Calculated properties

r2SCAN meta-GGA predicts that cleavage along a (111) plane doped with Se at Rh sites in Rh [Fm-3m] (Se areal density 4.0 nm⁻², i.e. 1 per 4 in-plane primitive cells, uncharged cell, interlayer spacing 2.19 Å at the cut) (remark: this method missed its lab check; r2SCAN probably overstates the clean faces' magnetism) has a change in relaxed work of separation per Se atom (bulk-to-surface segregation energy, negative if embrittling) of -2.13 eV and a relative change in relaxed work of separation with respect to the pure crystal of -30.1 %.